DFT results

At the r2SCAN+rVV10 level, Sn19Zn4Sr3Ba [R3m] shows a κL along a at 300 K (BTE, r2SCAN) of 0.31 W/m·K, a b-axis lattice thermal conductivity at 300 K from the Boltzmann transport equation with r2SCAN of 0.31 W/m·K, a lattice thermal conductivity κL in the c direction at 300 K from the phonon BTE with the r2SCAN functional of 0.30 W/m·K, a phonon mean free path at which the normalized cumulative κL reaches 0.5 (BTE with r2SCAN, T = 300 K) of 4.1 nm, an average lattice thermal conductivity κL at 300 K without isotope scattering (Boltzmann transport equation, r2SCAN) of 0.30 W/m·K and a r2SCAN BTE 4ph share of heat-carrying phonon scattering at T = 300 K of 27.0 %. According to r²SCAN, the (01-18) surface of FeRu3Si4 [R-3m] (no spin) has a surface energy of 1.65 J/m². At the r2SCAN+rVV10 level, CdAg [Pm-3m] shows a shear modulus of elasticity of 22.3 GPa and an E-modulus of 62.1 GPa. According to HSE06, strontium tungstate [I41/amd] has a computed Eg^dir of 6.13 eV. According to Boltzmann equation in r2SCAN+rVV10, Al2MgAg2Se5 [P21] (temperature: 300) has an average lattice thermal conductivity at 300 K from the Boltzmann transport equation with r2SCAN of 0.44 W/m·K, a lattice contribution to the thermal conductivity along the least conducting axis at 300 K, calculated by solving the BTE with the r²SCAN functional of 0.37 W/m·K, a ratio of largest to smallest principal lattice thermal conductivity at 300 K from the phonon Boltzmann equation at the r²SCAN level of 1.32, a mean relative phonon linewidth at 300 K (dispersion-corrected r2SCAN) of 4.9 % and a coherence fraction κC/(κP + κC) at 300 K in vdW-corrected r2SCAN of 47 %. At the r2SCANh, of the electrons alone, at long wavelengths level, Ti2Ba2NF9 [P-1] shows an optical anisotropy Δn of 0.250 and a refractive index of 1.665. According to HSE06, ZnAlRhO4 [Imma] (temperature: 300) has a κL along c at 300 K (HSE06, phonon BTE) of 43.43 W/m·K. According to optB86b-vdW, RuPoSe [Pca21] has a magnetic moment of 0.00 Bohr magnetons per atom. According to r²SCAN, La3IrO7 [Cmcm] has a mean atomic volume of 14.5 Å3/atom. At the r2SCAN+rVV10 level, a ReHf2H(001) slab [Immm] shows a surface energy of 2.23 J/m². At the r²SCAN level, Al2ZnCu12GeS16 [I-42m] shows a lowest plasma energy Ep over electric-field directions of 2.89 eV, an intermediate-to-maximum principal plasma frequency ratio of 0.97, a solar absorptance αs (flat surface) of 52 %, a visible light transmittance of a film 200 nm thick of 14 %, a plasmonic quality factor −ε1/ε2 at 555 nm of 0.00 and an optical reflectivity at a wavelength of 555 nm of 7 %. At the r2SCAN+rVV10 level, a TlCs2As3P4(110) slab [Cmc21] shows an E_vac − E_VBM of 3.52 eV.